Formula; Symmetry; System; Method; Result
Cs2TlCuMn2Te4; P42/nnm; -; r²SCAN+rVV10; "density 5.68 g/cm³; energy above competing phases 144 meV/atom; cohesive energy 3.14 eV/atom"
Ag2Au4Ra; Pmn2_1; -; r2SCAN; formation energy -0.34 eV/atom
BiO5Ti2; P-1; -; r²SCAN+U+rVV10; "density 6.18 g/cm³; energy above competing phases 40 meV/atom; states at Fermi level 0.03 per eV per atom"
GaNbO6Ru; Pnc2; -; r2SCAN; magnetic moment 0.00 μB/atom
AgFeO4Se; Pbca; -; r²SCAN+U+rVV10; volume 12.2 Å³/atom
Mn2P; Fm-3m; (331) surface; r2SCAN; surface energy 1.32 J/m2
CoRe3; Pm-3n; (221) slab, spin-unpolarized; PBEsol; work function 4.61 eV
B3CdHf2; P-3m1; (0001) slab; r2SCAN; surface energy 0.95 J/m2
BaO6SrVW; R-3; -; the RPA on the spins' coupling (on r²SCAN+U's orbitals); lead of parallel spins by the RPA -197 meV per magnetic atom
Cu2FeO7Rh3; R3m; -; HSE06; computed band gap 1.70 eV
GaMg3N3; P2/m; -; AFQMC on the volume (with the RPA's size correction); "volume by AFQMC 12.23 Å³ per atom; correction by AFQMC to the volume 0.8 %; bulk modulus by AFQMC 132 GPa"
Po2V; C2/m; -; r²SCAN+rVV10; magnetic moment 0.00 μB/atom
Al3CO2; P3; -; r²SCAN+rVV10; formation energy -1.84 eV/atom
HgSe5Zn4; P2_1; -; r²SCAN+rVV10; magnetic moment 0.00 μB/atom
N5ScSi3; P2_1/m; -; PET-MAD, harmonic, on a structure that the potential relaxed and DFT didn't; "lowest optical phonon at Γ (negative if imaginary) by a learned potential 126 cm⁻¹; highest phonon at Γ without the LO shift by a learned potential 1059 cm⁻¹; lowest phonon among the waves that double the cell (negative if imaginary) by a learned potential 64 cm⁻¹; most imaginary phonon (negative, or 0 if there is none) by a learned potential 0 cm⁻¹; top of the phonon spectrum by a learned potential 1078 cm⁻¹; mean phonon frequency by a learned potential 555 cm⁻¹"
GeS3Sn; P2_1/m; -; rev-vdW-DF2; formation energy -0.40 eV/atom
Co2Pd14S7; Fmm2; -; r2SCAN; magnetic moment 0.00 μB/atom
CsCl-type MnV; -; -; r2SCAN; formation energy -0.22 eV/atom
GeMnTi6; Pmmn; -; r2SCAN; "largest atomic moment 3.65 μB; magnetisation 0.20 T; size of the spin polarisation at Fermi level 24 %; lead of parallel spins over the best other order 46 meV per magnetic atom"
Ba2F6Ti; Pbca; -; r²SCAN+U; formation energy -3.88 eV/atom
Cl6Cu2Ni; C2/m; -; LDA+U; twist of the spin spiral, by the generalised Bloch theorem 0 ° per nm
La2Ni2Se5; C2; -; r²SCAN+rVV10; volume 21.8 Å³/atom
BaLaNbO5; P2_1/c; -; r2SCAN; formation energy -3.37 eV/atom
InMo3N5; P4/mmm; -; r2SCAN; magnetic moment 0.00 μB/atom
HfRu2Te6; Pnnm; -; r²SCAN+rVV10; formation energy -0.45 eV/atom
CuS2Y; Pnma; (001) slab; r2SCAN; surface energy 0.56 J/m2
BiGa2OF7; Imm2; -; r2SCAN; "density 5.30 g/cm³; energy above competing phases 66 meV/atom; cohesive energy 4.15 eV/atom"
Mg4Si; R-3m; -; r2SCAN; volume 22.4 Å³/atom
Cd2Na4S8SiSn; P1; -; r²SCAN+rVV10; formation energy -1.00 eV/atom
Al2BeN4Si; Pmn2_1; (210) slab; r2SCAN; surface energy 2.33 J/m2
Bi3NbO5; P-1; -; r²SCAN+rVV10; formation energy -1.78 eV/atom
CoGa2TiO6; Ibca; -; r²SCAN+U; formation energy -2.27 eV/atom